Calculated properties

crystal & system & method & remark & result \\
\hline
elementary step CCHCHCHC* + * → CCHCCHC* + H* on Ru(0001) & - & harmonic transition-state theory on optB88-vdW//rev-vdW-DF2 & the same calculation in rev-vdW-DF2 missed its lab check on barriers & log10 k_fwd (s⁻¹) at 200 °C 1.2; log10 k_fwd (s⁻¹) at 300 °C 3.3; log10 k_fwd (s⁻¹) at 400 °C 4.8; base-10 logarithm of the per-site reverse rate constant in s⁻¹ at 300 °C and unit coverages 8.0 \\
the reaction CH2C(CH)CH2* + O* → CH2C(C)CH2* + OH* on Mo(111) & - & harmonic transition-state theory on optB88-vdW//rev-vdW-DF2 & the same calculation in rev-vdW-DF2 missed its lab check on barriers & log10 of the forward rate constant in s⁻¹ at 200 °C, per site at unit coverages 4.4; log10 of the forward rate constant in s⁻¹ at 300 °C, per site at unit coverages 6.0; log10 of the forward rate constant in s⁻¹ at 400 °C, per site at unit coverages 7.0; base-10 logarithm of the per-site reverse rate constant in s⁻¹ at 300 °C and unit coverages 7.1 \\
elementary step CH₂OH* + * → CHOH* + H* on Rh(111) & - & harmonic transition-state theory on RPBE//rev-vdW-DF2 & - & log10 k_fwd (s⁻¹) at 200 °C 8.9; log10 k_fwd (s⁻¹) at 300 °C 9.6; log10 k_fwd (s⁻¹) at 400 °C 10.1; base-10 logarithm of the per-site reverse rate constant in s⁻¹ at 300 °C and unit coverages 6.2 \\
surface reaction O₂(ads) → 2 O(ads) on Ir(111) with 1.9 preadsorbed EtCp ligands per nm² & 1.61 nm² surface supercell & harmonic transition-state theory on optB88-vdW//rev-vdW-DF2 & the same calculation in rev-vdW-DF2 missed its lab check on clean surfaces' barriers & log10 k_fwd (s⁻¹) at 200 °C 12.3; log10 k_fwd (s⁻¹) at 300 °C 12.4; log10 k_fwd (s⁻¹) at 400 °C 12.5; base-10 logarithm of the per-site reverse rate constant in s⁻¹ at 300 °C and unit coverages -7.6 \\
SiBr₃I_ads → SiBr₃_ads + I_ads on silicon-terminated tetragonal MoSi₂(112) & - & harmonic transition-state theory on RPBE//rev-vdW-DF2 & an adsorbate has partly split; the reactant is unbound in this method, so this means little & log10 k_fwd (s⁻¹) at 200 °C 6.9; log10 k_fwd (s⁻¹) at 300 °C 7.9; log10 k_fwd (s⁻¹) at 400 °C 8.6 \\